According to HSE, interstitial Ni in BiSbTe3 (P2/m) (ordered alloy) has a distance from the Ni atom to its nearest neighbour, Te (charge +2) of 2.77 Å, a distance from the Ni atom to its nearest neighbour, Te (charge +1) of 2.61 Å and a distance from the Ni atom to its nearest neighbour, Sb (charge 0) of 2.55 Å.